Calculated properties

## Ir in No. 225, step edge parallel to [010] between (100) terraces, unreconstructed, monatomic step, from vicinal (301), terrace width 5.8 Å
LDA on rescaled PBEsol geometries results
remark: the same calculation in r2SCAN+rVV10 missed its lab check
step formation energy per period: 590 meV
step formation energy per length: 154.3 meV/Å

## AlRu in No. 221, step along [010] on the Al-terminated (100) surface, single-height step on vicinal (401) with 11.9 Å wide terraces, no reconstruction, PBEsol lowest-energy edge at midpoint chemical potentials, minimum coordination number 6 at Al, 0.5 extra Al atoms per repeat unit with respect to the bulk and terraces
r2SCAN+rVV10 on rescaled PBEsol geometries results
remark: this method missed its lab check
step formation energy per period (chemical potentials midway between the pure elements' limits): 1045 meV
step formation energy per length (chemical potentials midway between the pure elements' limits): 350.5 meV/Å
step formation energy per period (Ru-rich, at pure Ru's chemical potential): 1395 meV
step formation energy per period (Al-rich, at pure Al's chemical potential): 694 meV

## NiSi<sub>2</sub>, densely packed step exposing a triangular microfacet (step B) on the (111) facet, C1 (fluorite) structure, non-reconstructed stepped (110) surface, whole Si-Ni-Si sandwich outermost, stoichiometric one-layer steps between 4.4 Å terraces, energetically most favourable edge in PBEsol halfway between the chemical potential limits, edge coordination down to 6 at Ni
GGA-PBEsol results
remark: the same calculation in r2SCAN+rVV10 missed its lab check
step formation energy per period: 414 meV
step formation energy per length: 108.5 meV/Å

## CoSi<sub>2</sub>, close-packed ledge of type A, with a fourfold microfacet, on (111)-oriented surfaces, CaF2 type, unreconstructed, intact Si-Co-Si terrace layer, step height 1 layer, vicinal plane (113), terrace width 5.4 Å, 3rd lowest-energy edge (PBEsol, midpoint μ), min. CN = 4 at Co, ΔN_Si = −1 per period vs. bulk + terraces
RPBE on rescaled PBEsol geometries results
remark: the same calculation in r2SCAN+rVV10 missed its lab check
step formation energy per period (chemical potentials midway between the pure elements' limits): 1170 meV
step formation energy per length (chemical potentials midway between the pure elements' limits): 307.2 meV/Å
step formation energy per period (Co-rich, at pure Co's chemical potential): 852 meV
step formation energy per period (Si-rich, at pure Si's chemical potential): 1488 meV

## AlNi in No. 221, step along [011] on the Al-terminated (100) surface, unreconstructed, one layer high, from the vicinal (6 -1 1) surface with terraces 12.2 Å wide, second lowest-energy edge termination in PBEsol at midway chemical potentials, whose least coordinated atom is Al with 6 neighbours, stoichiometric
GGA-PBEsol results
remark: the same calculation in r2SCAN+rVV10 missed its lab check
step formation energy per period: 418 meV
step formation energy per length: 103.2 meV/Å

## Mo in Im-3m, step along [-111] on the (211) surface, unreconstructed, one layer high, from the vicinal (734) surface with terraces 15.5 Å wide
r2SCAN+rVV10 on rescaled PBEsol geometries results
remark: this method missed its lab check
step formation energy per period: 213 meV
step formation energy per length: 78.1 meV/Å

## Al in No. 225, open [11-2] step on the (111) surface, unreconstructed, monatomic step, from vicinal (354), terrace width 11.4 Å
RPBE on rescaled PBEsol geometries results
remark: the same calculation in r2SCAN+rVV10 missed its lab check
step formation energy per period: 411 meV
step formation energy per length: 82.7 meV/Å

## Rh in No. 225, densely packed step exposing a triangular microfacet (step B) on the (111) facet, unreconstructed, monatomic step, from vicinal (221), terrace width 7.7 Å
LDA on rescaled PBEsol geometries results
remark: the same calculation in r2SCAN+rVV10 missed its lab check
step formation energy per period: 550 meV
step formation energy per length: 207.2 meV/Å

## Al3Sc, open step along [11-2] on the (111) surface, L12 structure, unreconstructed, one layer high, from the vicinal (243) surface with terraces 8.6 Å wide, lowest-energy edge termination in PBEsol at midway chemical potentials, whose least coordinated atom is Sc with 6 neighbours, with 0.33 more Sc atoms per period than the crystal and its terraces would have
r2SCAN+rVV10 on rescaled PBEsol geometries results
remark: this method missed its lab check
step formation energy per period (chemical potentials midway between the pure elements' limits): 1257 meV
step formation energy per length (chemical potentials midway between the pure elements' limits): 125.8 meV/Å
step formation energy per period (Al-rich, at pure Al's chemical potential): 1583 meV
step formation energy per period (Sc-rich, at pure Sc's chemical potential): 932 meV

## Si<sub>2</sub>W, step edge parallel to [1-10] between (110) terraces, C11b structure, unreconstructed, one layer high, from the vicinal (1 1 -1) surface with terraces 7.8 Å wide, lowest-energy edge termination in PBEsol at midway chemical potentials, whose least coordinated atom is Si with 5 neighbours, with 1 more Si atom per period than the crystal and its terraces would have
GGA-PBEsol results
remark: the same calculation in r2SCAN+rVV10 missed its lab check; not converged with the slab's thickness or the k-mesh; the unreconstructed terrace may be unstable against steps
step formation energy per period (chemical potentials midway between the pure elements' limits): -129 meV
step formation energy per length (chemical potentials midway between the pure elements' limits): -28.6 meV/Å
step formation energy per period (W-rich, at pure W's chemical potential): 206 meV
step formation energy per period (Si-rich, at pure Si's chemical potential): -465 meV

## Ru in No. 194, step edge parallel to [0001] between (10-10) terraces, vicinal surface: (6-1-50), unreconstructed, step height: one layer, terrace width: 14.8 Å, terrace termination: short d<sub>12</sub>, edge termination: 2nd lowest PBEsol energy, min. CN: 5 (Ru)
r2SCAN+rVV10 on rescaled PBEsol geometries results
remark: this method missed its lab check; run without spin, though a magnetic state lies lower
step formation energy per period: 1105 meV
step formation energy per length: 259.8 meV/Å

## Co in No. 194, open [1-100] step on the (0001) surface, unreconstructed monatomic steps, vicinal (11-28) surface, terrace width 4.9 Å, averaged over the two alternating steps
LDA on rescaled PBEsol geometries results
remark: the same calculation in r2SCAN+rVV10 missed its lab check
step formation energy per period: 976 meV
step formation energy per length: 231.9 meV/Å

## NTi in No. 225, step edge parallel to [011] between (100) terraces, stepped (3 -1 1) surface, terraces 4.5 Å across, non-reconstructed one-layer step, edge termination of second-lowest PBEsol formation energy with chemical potentials halfway between their limits, most undercoordinated atom Ti (3 neighbors), depleted in N by 0.5 atoms per repeat length relative to bulk and terraces
GGA-PBEsol results
remark: the same calculation in r2SCAN+rVV10 missed its lab check
step formation energy per period (chemical potentials midway between the pure elements' limits): 1464 meV
step formation energy per length (chemical potentials midway between the pure elements' limits): 491.6 meV/Å
step formation energy per period (Ti-rich, at pure Ti's chemical potential): 492 meV
step formation energy per period (N-rich, at pure N's chemical potential): 2436 meV

## MoSi<sub>2</sub>, step edge parallel to [1-10] between (110) terraces, C11b structure, unreconstructed, one layer high, from the vicinal (1 1 -1) surface with terraces 7.8 Å wide, second lowest-energy edge termination in PBEsol at midway chemical potentials, whose least coordinated atom is Si with 5 neighbours, stoichiometric
LDA on rescaled PBEsol geometries results
remark: the same calculation in r2SCAN+rVV10 missed its lab check
step formation energy per period: 765 meV
step formation energy per length: 170.0 meV/Å

## Cu in Fm-3m, step along [010] on the (100) surface, unreconstructed, one layer high, from the vicinal (301) surface with terraces 5.3 Å wide
LDA on rescaled PBEsol geometries results
remark: the same calculation in r2SCAN+rVV10 missed its lab check
step formation energy per period: 341 meV
step formation energy per length: 96.5 meV/Å